DFT results

junction of (111)-oriented fcc rhodium with (001)-oriented B20-phase CoSi, from bottom to top, interface supercell of 15:5 surface cells, strain no more than 1.6%, close-packed rows 3° off those of the crystal before / PBEsol + Landauer transport (remark: the same calculation in r2SCAN missed its lab check on sharp joins of pure metals; an idealized interface; sensitive to the cell, as the crystal has few channels; its magnetic state is unsure) / spin-up resistance-area product: 34.4 fΩ m² / spin-down specific resistance: 34.4 fΩ m²
a-In-Ga-O (cation ratio In:Ga = 1:1), O atom (bonded to 3 In and 1 Ga; 3.70 Å from the defect) at interstitial H (charge +1; as a hydroxyl; nearest metals Ga at 2.4 Å, Ga at 2.5 Å, In at 2.5 Å, In at 2.6 Å and Ga at 3.1 Å) / DFT (r2SCAN) (remark: not checked against measurements; a learned potential made the glass; without the cell's charged background, about 0.2 eV higher per unit of positive charge; with the core hole its sign may differ) / O 1s binding energy shift without final-state effects, relative to the O average in the defect-free film: -0.19 eV / change in the atom's initial-state O 1s binding energy on introducing the defect: 0.00 eV
HF/β-Si<sub>3</sub>N<sub>4</sub>(0001) (adsorbed amount 1.3 nm⁻², surface groups before adsorption: 6.0 F/nm² and 6.0 NH/nm²), removal of one surface atom as NH3(g), 1.50 nm^2 surface supercell / RPBE//r2SCAN+rVV10 (remark: not checked against measurements; a rebuilt layer, which a real surface needn't reach; an upper bound) / ΔE<sub>removal</sub> at the most favorable site found, with any ligands drawn from the surface: 0.97 eV
W (Im-3m), [111] tensile deformation with full transverse and shear relaxation / DFT (r2SCAN) / spacing of the W-W neighbours stretched most by the load at 12.5% strain in tension: 3.085 angstrom / spacing of the W-W neighbours stretched most by the load at 15% strain in tension: 3.154 angstrom / spacing of the W-W neighbours stretched most by the load at 17.5% strain in tension: 3.223 angstrom / spacing of the W-W neighbours stretched most by the load at 20% strain in tension: 3.291 angstrom / spacing of the W-W neighbours stretched most by the load at 22.5% strain in tension: 3.360 angstrom / spacing of the W-W neighbours stretched most by the load at 25% strain in tension: 3.428 angstrom
aqueous cleavage of the Si-N bond of SiF2-NH in the ring SiF2NH(SiH2NH)2 (a cluster model of silicon nitride) by F⁻, 3 extra explicit H2O, [etchant] = 1 M, associative alternative to the lowest pathway found / ωB97M-V/C-PCM//B3LYP-D4 (remark: this method missed its lab check; ωB97M-V's Si-N barriers are far below those from measured etch rates) / Gibbs energy of activation at 25 °C taken as the largest increase from the reactants or any preceding minimum: 65.8 kJ/mol
HfZrO<sub>4</sub> (Pc), Cu dopant on a Hf site, polar orthorhombic phase, Hf and Zr in alternate (001) planes, charge 0, spin 3/2, about C1 symmetry, nucleus: O with 1 Cu at 2.01 Å, 1 Hf at 2.04 Å and 1 Zr at 2.16 Å, 2.01 Å from the atom with the most spin / hybrid DFT (HSE06) (remark: a lower, rearranged state exists) / ¹⁷O A-tensor eigenvalue of smallest magnitude: -9.73 MHz / intermediate-magnitude principal value of the ¹⁷O hyperfine tensor: -14.9 MHz / principal component of A(¹⁷O) with the largest absolute value: -40.2 MHz / core correction A<sub>1c</sub> to the ¹⁷O Fermi-contact hyperfine coupling: 9.48 MHz
the reaction Al(CH3CH(CH2)CH3)(Cp)* → Al(CH3CH(CH2)CH3)* + (Cp)* on Al-terminated Al3Ti(110) / optB88-vdW//rev-vdW-DF2 (remark: this method puts whole depositions too far uphill) / reaction energy at infinite separation of the adsorbed species: -0.05 eV
amorphous indium gallium zinc oxide with an atomic ratio of In:Ga:Zn = 3:2:1, Zn atom (bonded to 4 O; 3.41 Å from the defect) at interstitial H (charge -1; as H on metal; nearest metals In at 1.7 Å, Zn at 2.8 Å, In at 3.1 Å, Ga at 3.2 Å and Ga at 3.2 Å) / DFT (r2SCAN) (remark: not checked against measurements; a learned potential made the glass; usually not the lowest form at this charge; without the cell's charged background, about 0.2 eV higher per unit of positive charge; with the core hole its sign may differ) / Zn 1s binding energy shift without final-state effects, relative to the Zn average in the defect-free film: 0.19 eV / change in the atom's initial-state Zn 1s binding energy on introducing the defect: -0.06 eV
amorphous InGaZnO4 of low density (5.53 g/cm³), Ga atom (bonded to 5 O at 1.88 to 2.29 Å), defect-free, quenched sample 4 / r2SCAN with semicore states (remark: such values missed their lab check; a learned potential made the glass) / nuclear quadrupole coupling constant C_Q of ⁷¹Ga: 6.8 MHz
NH<sub>2</sub>-terminated α-cristobalite SiO<sub>2</sub>(101) (4.9 NH<sub>2</sub>/nm²), band of the symmetric C-H stretch of CH3 bonded to N (2 modes per cell) at the reacting site after the step N-H* + Hf(NEtMe)4 → N-Hf(NEtMe)3* + HNEtMe, supercell cross-section 1.6 nm² / DFT-PBEsol (remark: such values missed their lab check in r2SCAN+rVV10; one of several forms of this termination; the product may have lower forms) / intensity-weighted band center in the harmonic approximation: 2856 cm⁻¹
PtAl<sub>2</sub> (Fm-3m), Al-on-Pt antisite defect / RPBE + dilute-defect thermodynamics (remark: not checked against measurements) / effective formation energy at 300 °C in the stoichiometric crystal: 1.13 eV / effective formation energy at 300 °C with 0.2 at.% excess Al: -0.05 eV / effective formation energy at 300 °C with 0.2 at.% excess Pt: 1.99 eV
a free-standing (101) film of 6 cation layers cut from tetragonal (P42/nmc) ZrO2, indexed on a 3.6 × 3.6 × 5.2 Å cell, bare, doped with 1 Sr for Zr and 1 O vacancy per 45 Å² cell, dopants in the second cation layer / PBEsol on r2SCAN+rVV10 geometries (remark: the same calculation in r2SCAN+rVV10 missed its lab check; the doped film is only metastable with the dopants in the middle) / segregation energy from the film's middle (negative if favorable): -0.742 eV per Sr
transition state of the gas-phase silylation Ir(acac)(CO)2 + SiH4 → Ir(SiH3)(CO)2 + Hacac, singlet path, step 2 of 2; Hacac: acetylacetone (enol), acac: acetylacetonate / ωB97X-D3(BJ) / d(H–O) for the bond formed by the reaction: 1.40 angstrom / H-O Mayer bond order (bond formed by the reaction): 0.25
gas-phase reaction Co(EtCp)2 → Co + [CH3][CH2][C]1[CH][CH][CH]([CH]2[CH][CH][CH][C]2[CH2][CH3])[CH]1 / ωB97M-V//PBE0-D3(BJ) (remark: not checked against measurements; a ground state's spin is unsure) / ΔH<sub>rxn</sub> at 298 K: 378.4 kJ/mol
gas-phase dissociation NtBu → (CH3)2CN + CH3, parent molecule: tert-butylnitrene / ωB97M-V//ωB97X-D3(BJ) (remark: not checked against measurements) / 0 K bond dissociation energy: 0.76 eV
manganese-doped HfO<sub>2</sub> in the polar Pca2_1 phase, Mn on 9.38% of cation sites with compensating V_O on 4.69% of O sites, mechanically free, single Hf<sub>29</sub>Mn<sub>3</sub>O<sub>61</sub> SQS, monodomain, long axis as 1, polarization as 3, sign of P taken from the fluorite reference / DFT-PBEsol (remark: not checked against measurements; the polar phase is strongly distorted) / d<sub>33</sub>,f of a substrate-clamped film along the c axis: 1.44 pm/V
first intermediate in the aqueous cleavage of the Si-Ge bond of SiH2(GeH3)-GeH3 (a cluster model of SiGe) by OH⁻ with N(CH3)4⁺, 3 further explicit waters, etchant at 1 mol/L, its parts already together, associative path; at this point: adduct / B3LYP-D4/C-PCM / Si–Ge(leaving group) distance: 2.806 angstrom / internuclear separation R(Si–O) of the new bond: 1.788 angstrom / entering group–reaction centre–leaving group bond angle: 174 °
gas-phase electron-impact dissociative ionization GeF<sub>2</sub>(OH) + e⁻ → OH⁺ + GeF<sub>2</sub> + 2e⁻ / PBE0-D3(BJ)//ωB97X-D3(BJ) (remark: not checked against measurements) / thermochemical threshold at 0 K: 14.89 eV
isolated system of one neutral beryllium atom and one neutral chromium atom, lowest electronic state found, relative to the separated-atom limit / scalar-relativistic ωB97M-V (remark: not checked against measurements) / interaction potential at an internuclear distance of 2.2 Å: -0.414 eV
a-Al<sub>2</sub>O<sub>3</sub> (F coverage: 7.2 nm⁻²), reaction HfCl4 → HfCl3* + Cl*, 10 Pa gas pressure, 1.11 nm² cell / transition-state theory on ωB97M-V//r2SCAN+rVV10 (remark: r2SCAN+rVV10 missed its lab check on sticking probabilities; an unconfirmed saddle; includes a rearrangement of the surface; one patch of a glass that a learned potential made; the slab has a lower form; with estimated vibrations) / activation energy of the reaction from the adsorbed state, from the local Arrhenius slope at 250 °C: 0.28 eV / log10 of the forward rate constant from the adsorbed state (s⁻¹) at 250 °C: 10.3 / log10 of the site-normalized forward reaction rate in s⁻¹ at 250 °C, treating the reaction as irreversible: 4.1
gaseous GeH2(py), name: dihydrido(pyridine)germanium / binary-encounter-Bethe (BEB) theory on Hartree-Fock orbitals with an ωB97M-V threshold (remark: not checked against measurements) / peak value of the total electron ionisation cross-section Q<sub>ion</sub>: 16.6 Å² / energy of the electron-impact ionisation cross-section maximum: 67 eV
initially bare amorphous HfO2, after adsorbing 15.1 HCl per nm², 1.20 nm² cell / HSE06//r2SCAN+rVV10 (remark: a rebuilt layer, which a real surface needn't reach; one patch of a glass that a learned potential made) / VBM of the upper half of the slab vs. vacuum: -8.57 eV / E<sub>LUMO</sub> − E<sub>vac</sub> for the upper half of the slab: -3.43 eV
a Se vacancy near the interface of amorphous HfO2 on monolayer WSe2, 1.6 Å into the monolayer WSe2 from interface 1, at a site bonded to 3 W / HISS (remark: one site in one model; the same calculation in HSE06 missed its lab check) / effective correlation energy U for defect charge q = -1: 0.69 eV
aqueous [Zn(C4H4O6)(H2O)5], octahedral, singlet, ligand bound by 1 carboxyl O, protonated at alcohol O ×2; ligand, in any protonation state: L-tartrate / ωB97M-V/SMD//B3LYP-D4 with no outer waters / energy of the highest occupied molecular orbital: -9.807 eV / E<sub>LUMO</sub> (possibly a diffuse state): 0.432 eV / solvation energy from a continuum solvent model: -261.5 kJ/mol / dipole moment μ: 23.06 D
fluorosilicate glass (SiOF) with 7% F (modelled as Si36F8O68), reaction Si-F + H2O → Si-OH + HF of one molecule with one Si-F bond, at one 1.58 Å bond picked as typical, with the attacked Si bonded to F at 1.58, O at 1.60, O at 1.60 and O at 1.63 Å, and the leaving F to 1 Si, at the transition state / r2SCAN+rVV10 (remark: the glass is a bond-switching model) / imaginary frequency ω<sub>i</sub> of the unstable mode in an otherwise rigid glass: 646 cm⁻¹ / separation between the Si under attack and the departing F: 1.97 angstrom / d(Si–O) between the attacked atom and the O from the molecule: 1.75 angstrom / d(O_molecule–H_transferred): 1.15 angstrom / distance d(F–H) between the leaving and transferred atoms: 1.23 angstrom
amorphous indium gallium zinc oxide with an atomic ratio of In:Ga:Zn = 2:1:2, In atom (bonded to 6 O; 3.38 Å from the defect) at interstitial H (charge -1; as a hydroxyl; nearest metals Ga at 2.3 Å, In at 2.4 Å, Zn at 2.7 Å, In at 2.7 Å and Zn at 2.8 Å) / LAK on r2SCAN geometries (remark: such values missed their lab check, which had only other elements; a learned potential made the glass; it may ionize in a larger cell; metals trap two of the electrons, and in HSE06 such forms are almost never as stable as charge +1) / QCC C_Q for In-115: 144 MHz
rutile TiO<sub>2</sub>–GeO<sub>2</sub> with (100) superlattice ordering, period of 1 + 3 cation planes, zero-stress cell, P2/m symmetry, axes of the ideal rutile cell, single domain, constant strain, T = 0 K / r2SCAN+rVV10 with PBEsol's Born charges and ε∞ (remark: this method missed its lab check; undoped rutile TiO2 comes out much too soft) / Tr(ε<sub>static</sub>)/3: 30.3 / total (electronic + ionic) out-of-plane dielectric constant: 18.6 / a-axis static dielectric constant: 18.6 / static dielectric constant along b: 20.3 / static permittivity ε<sub>c</sub>: 52.1
gas-phase dissociative ionization e⁻ + F2 → F⁺ + F + 2 e⁻, parent molecule: fluorine / PBE0-D3(BJ)//ωB97X-D3(BJ) / thermochemical threshold at 0 K: 18.87 eV
the gas-phase dissociation SnMe(NH2)⁻ → SnMe + NH2⁻ / ωB97M-V//ωB97X-D3(BJ) (remark: not checked against measurements) / E<sub>diss</sub> at 0 K: 2.88 eV
oxidative addition reaction CoCl<sub>2</sub> + HCl → CoHCl<sub>3</sub> in the gas phase / ωB97X-D3(BJ) (remark: spin-contaminated; a species has a lower, rearranged form) / product Cl-H distance for the bond that was broken: 2.60 angstrom / MBO of the broken Cl–H bond in the product: 0.04 / newly formed Co–Cl bond distance in the product: 2.06 angstrom / MBO(Co–Cl) for the new bond in the product: 1.09 / newly formed Co–H bond distance in the product: 1.41 angstrom / MBO(Co–H) for the new bond in the product: 0.85
mono-H-terminated Si(100)-(2×1) (one H bonded to each dimer atom), etch step (*Si)2(*SiH)GeF + HF(g) → (*Si)2GeF2 + *SiH2 (HF breaking the Ge-Si dimer bond; Ge in place of the reacting Si atom), 1.18 nm^2 surface supercell / transition-state theory on HSE06-D3(BJ)//r2SCAN+rVV10 (remark: r2SCAN+rVV10 missed its lab check on barriers) / log10 of the rate per empty site in s⁻¹ for gas-phase reactant at 1 Torr crossing the barrier at 25 °C: -16.7 / log10 of the rate per empty site in s⁻¹ for gas-phase reactant at 1 Torr crossing the barrier at 250 °C: -8.2 / log10 of the rate per empty site in s⁻¹ for gas-phase reactant at 1 Torr crossing the barrier at 600 °C: -3.5 / log10 of the surface reaction rate constant in s⁻¹ at 25 °C, from the adsorbed state: -13.2 / log10 of the surface reaction rate constant in s⁻¹ at 250 °C, from the adsorbed state: -2.1 / log10 of the surface reaction rate constant in s⁻¹ at 600 °C, from the adsorbed state: 3.8
Ge-I, vacancy-O pair (Vac<sub>Ge</sub>–O<sub>i</sub>), at the measured lattice, charge -1, spin 1/2, about Cs symmetry, nucleus: Ge with 4 Ge at 2.45 to 2.49 Å, 4.3 Å from the atom with the most spin / hybrid DFT (HSE06) (remark: probably depends on the cell's size; sensitive to the k-mesh) / N↑ − N↓ in the atom's Voronoi cell: 0.035 electrons / s-orbital spin population in the atom's PAW sphere: 0.005 electrons / N<sub>p</sub>↑ − N<sub>p</sub>↓ in the atom's PAW sphere: 0.014 electrons / d-orbital spin population in the atom's PAW sphere: 0.001 electrons